DFT results

calcium indate in Pnma, temperature: 300 by r2SCAN meta-GGA => lattice contribution to the thermal conductivity at 300 K, maximized over direction (Boltzmann equation, r2SCAN functional) 5.68 W/(m·K), lattice contribution to the thermal conductivity at 300 K (directional average, single isotope per element, r2SCAN + BTE) 3.48 W/(m·K), fractional four-phonon contribution to the inverse lifetime of heat-carrying phonons at 300 K from Boltzmann transport theory at the r2SCAN level 19.1 %, phonon mean-free-path at a normalised accumulated thermal conductivity of 0.5 at 300 K (Peierls–Boltzmann equation, r²SCAN) 13.6 nm, lattice thermal conductivity along the a axis at 300 K from the Boltzmann transport equation with r2SCAN 2.27 W/(m·K), BTE-calculated b-direction phonon thermal conductivity κph at 300 K in r2SCAN 5.68 W/(m·K)
MgHgZn₂Se₄ in I4̄, (110) surface plane by r2SCAN meta-GGA => surface energy 0.45 J/m²
K₃AlO₃ in C2/m by HSE06 hybrid DFT => calculated minimum direct band gap 4.63 eV
lead tetraborate in Pmn2₁ by r2SCAN+rVV10 => volumetric mass density 5.91 g cm⁻³, ΔE vs. competing phases -70 meV per atom, E_coh per atom 6.50 eV/atom [experimental value: density = 5.85 g/cm³]
Mn₃Pd₅ in Cmmm, (010) surface plane by r2SCAN meta-GGA => surface energy 1.68 J/m²
YTlSn in Cmcm by r2SCAN+rVV10 => volume per atom 26.5 Å³ per atom
SmBi₃S₆ in P2₁/m, (102) surface plane by r2SCAN+rVV10 => surface energy 0.52 J/m²
Heusler ScPd₂Al in Fm3̄m, (211) surface plane by r2SCAN meta-GGA (remark: perhaps lowered by a distortion) => surface energy 1.58 J/m²